Simulation summary

| Compound | Symmetry | Case | Method | Remark | Result |
|---|---|---|---|---|---|
| ScGa2AlN4 | No. 111 | Sc_Al^{0} defect, 32-atom host supercell, chemical potentials taken from the elemental phases | revTPSS | doubtful: it includes the strain energy of another functional's geometry | E_form 0.02 eV |
| HfPN3 | No. 38 | Si_P defect, on 1 of 6 sublattice sites | GGA-PBEsol | doubtful | cell spin magnetic moment 0.250 Bohr magnetons; largest on-site spin moment 0.014 Bohr magnetons |
| HfPtSi | No. 216 | (110)-oriented surface, thickness t = 4.3 Å | PW91 | - | conduction band minimum below the vacuum level 3.65 eV |
| Cs2AgYBr6 | Fm-3m | neutral H interstitial, 30-atom cell | r²SCAN+rVV10 | - | cell spin magnetic moment 1 Bohr magnetons; largest on-site spin moment 0.765 Bohr magnetons |
| CdTe | - | (110)-oriented surface, thickness t = 14.0 Å | GGA-PBE | - | surface energy σ 0.20 J/m2 |
| ScAl2P3 | No. 187 | (11-20)-oriented surface, thickness t = 7.3 Å | GGA-PBE | - | surface energy σ 0.86 J/m2 |
| Mn2FeO6 | Cmce | sheet, 2 layers | LDA | not the ground state | theoretical band gap Eg 0.00 eV |
| ZrTiGe2Si2 | No. 5 | (100)-oriented surface, thickness t = 6.5 Å | LDA | doubtful: it includes the strain energy of another functional's geometry | surface energy σ 1.85 J/m2 |
| CuZnO2 | No. 156 | (11-20)-oriented surface, thickness t = 8.0 Å | MACE-MPA-0 (machine-learned potential) | - | surface energy σ 0.71 J/m2 |
| TiBiFeRuO6 | No. 146 | - | WC | - | volume per atom 11.5 Å^3/atom |
| Zr2GeSiO8 | No. 82 | V_O^{0} defect (next to 1 Ge), 24 atoms per supercell | GGA-PBE | - | maximum atomic displacement in the host lattice 0.366 Å |
| IrCoAl2 | No. 225 | (110)-oriented surface, thickness t = 4.1 Å | GGA-PBEsol | - | work function Φ 4.91 eV |
| willemite-II Si3N4 | - | V_Si^{0} defect, 28 atoms per supercell | GGA-PBE | - | average displacement of first-nearest-neighbor atoms away from the defect site 0.135 Å; maximum atomic displacement in the host lattice 0.163 Å |
| Hg2ZnTe3 | No. 8 | - | GGA-PBE | - | theoretical E_LUMO − E_HOMO 0.051 eV |
| TaNbC2 | No. 187 | Hf_Nb defect, on 1 of 8 sublattice sites | vdW-DF | doubtful | electronic DOS in a window of about ±0.4 eV centered on the Fermi energy 0.373 states/eV per atom |
| CoNiCu | No. 156 | (11-20)-oriented surface, thickness t = 4.9 Å | GGA-PBEsol | - | magnetic moment per atom 0.81 Bohr magnetons per atom |